Computed values

interface between SiO2 and Si(001) in model 2, Si dangling bond (backed by three Si, a centre of the Pb family) near the interface, 1.1 Å into the Si from interface 1 / TASK (remark: one site in one model; shallow levels aren't counted) / equilibrium charge state at E_F = E_VBM of Si 0.00 e / q(E_F = E_C), Si -1 e
near-interface N vacancy in Si4O5N2/Si(001), 4.1 Å into the amorphous Si4O5N2 from interface 1, at a site bonded to 3 Si / DFT (r2SCAN) (remark: one site in one model; shallow levels aren't counted; the defect moves or rebonds away from this site; includes a wider rearrangement of the stack) / equilibrium charge state at E_F = E_VBM of Si 1 e / q(E_F = E_C), Si -1 e
undercoordinated Si atom with three Si neighbours near the interface of a HfO2/SiO2 stack on Si(001), 0.7 Å into the Si from interface 4, the lower (001) face of Si against SiO2 / HISS (remark: one site in one model; shallow levels aren't counted) / equilibrium charge state at E_F = E_VBM of Si 1 e / q(E_F = E_C), Si -1 e
an N dangling bond (backed by two Si) near the interface of Si3N4 on Si(001), 0.7 Å into the Si from interface 1 / hybrid DFT (HSE06) (remark: one site in one model; shallow levels aren't counted) / equilibrium charge state at E_F = E_VBM of Si 1 e / q(E_F = E_C), Si -1 e
Si dangling bond (backed by two Si and one O) with Sb in place of the Si near the interface of HfO2 on Si(001), 0.5 Å into the Si from interface 1, the upper (001) face of Si against HfO2 / TASK (remark: one site in one model; shallow levels aren't counted) / equilibrium charge state at E_F = E_VBM of Si 0.00 e / q(E_F = E_C), Si -2 e